compound  system  theory  remark  oxygen-17 quadrupolar coupling C_Q [MHz]
amorphous InGaZnO4  O atom (bonded to 2 In, 1 Ga and 1 Zn; to 3 In and 1 Ga without the defect; 2.97 Å from the defect) at an O vacancy holding one H (charge +1; as H on metal; the missing O was bonded to 1 In, 2 Ga and 1 Zn; nearest metals Zn at 2.0 Å, Ga at 2.2 Å, In at 2.3 Å, Zn at 3.3 Å and Ga at 3.4 Å)  LAK on r2SCAN geometries  such values missed their lab check; a learned potential made the glass; includes a lasting rearrangement of the glass  -3.96